Calculated properties

4H-silicon carbide, pair made of a Mg-on-Si substitution and a C antisite on the Si site, 4H polytype, charge -2, C1 symmetry, local vibrational mode: the 3rd highest of 4, mostly of atoms other than the defect's C, in a phonon gap by r²SCAN (remark: its lab check passed, but had no case like this) -> isotope shift of the harmonic wavenumber (¹³C in place of ¹²C at the defect's C) -1.6 cm-1, isotope shift of the harmonic wavenumber (¹³C in place of ¹²C at a C 1.59 Å from the defect's C) -9.0 cm-1
bixbyite yttrium oxide, pair made of a Si-on-Y substitution and a Hf-on-Y substitution, charge -1, C1 symmetry, local vibrational mode: the highest of 2 found about its light atoms, mainly a stretch of O-Si by r²SCAN (remark: its lab check passed, but had no case like this) -> isotope shift of the harmonic wavenumber (³⁰Si in place of ²⁸Si at the defect's Si) -6.7 cm-1, isotope shift of the harmonic wavenumber (¹⁸O in place of ¹⁶O at an O 1.71 Å from the defect's Si) -25.7 cm-1
HfO2 [Pca21], C on O's site next to Sr on Hf's site, charge -2, at a 4-fold site of O, C1 symmetry, local vibrational mode: the only one, an asymmetric Hf-C-Hf stretch by r²SCAN (remark: its lab check passed, but had no case like this) -> isotope shift of the harmonic wavenumber (¹³C in place of ¹²C at the defect's C) -30.7 cm-1
quartz-type germanium dioxide, pair made of the H interstitial and a Ge vacancy defect, charge 0, C1 symmetry, local vibrational mode: the highest of 4, mainly a stretch of O-H by r²SCAN -> isotope shift of the harmonic wavenumber (D in place of the defect's H) -995.6 cm-1, harmonic H/D wavenumber ratio (D in place of the defect's H) 1.373, isotope shift of the harmonic wavenumber (¹⁸O in place of ¹⁶O at an O 0.97 Å from the defect's H) -11.9 cm-1
2H-molybdenum disulfide [P6<sub>3</sub>/mmc, #194], pair made of a Ti-on-Mo substitution and a N-on-S substitution, 2H polytype, at the measured lattice, charge -1, Cs symmetry, local vibrational mode: the 3rd highest of 5 by r²SCAN -> isotope shift of the harmonic wavenumber (¹⁵N in place of ¹⁴N at the defect's N) -15.9 cm-1
2H-tungsten diselenide, pair made of the H interstitial and a Nb-on-W substitution, 2H polytype, at the measured lattice, charge 0, C2v symmetry, local vibrational mode: the 2nd highest of 4 by r²SCAN -> isotope shift of the harmonic wavenumber (D in place of the defect's H) -396.1 cm-1, harmonic H/D wavenumber ratio (D in place of the defect's H) 1.412
zinc-blende InP [F-43m], Li on In's site, charge -2, Td symmetry, local vibrational mode: the 3rd highest of 3, 3-fold degenerate, in a phonon gap by r²SCAN (remark: its lab check passed, but had no case like this) -> isotope shift of the harmonic wavenumber (⁶Li in place of ⁷Li at the defect's Li) 2.2 cm-1
hexagonal lanthanum oxide [P-3m1, #164], Si-on-La substitution, charge -1, Cs symmetry, local vibrational mode: the highest of 2, mainly a stretch of O-Si by r²SCAN (remark: its lab check passed, but had no case like this; the structure may be metastable in r2SCAN) -> isotope shift of the harmonic wavenumber (³⁰Si in place of ²⁸Si at the defect's Si) -6.4 cm-1, isotope shift of the harmonic wavenumber (¹⁸O in place of ¹⁶O at an O 1.73 Å from the defect's Si) -22.6 cm-1
cubic boron arsenide, pair made of the H interstitial and a Be-on-B substitution, charge 0, Cs symmetry, local vibrational mode: the 3rd highest of 5 by r²SCAN (remark: may lie within the host's longitudinal optical band) -> isotope shift of the harmonic wavenumber (D in place of the defect's H) -5.0 cm-1, harmonic H/D wavenumber ratio (D in place of the defect's H) 1.007